Crystal	Symmetry	System	Theory	Calculated energy of the lowest unoccupied state relative to the highest occupied state [eV]
Al12GeP7As2Sb2	No. 1	close pair	DFT-HSE06	0.585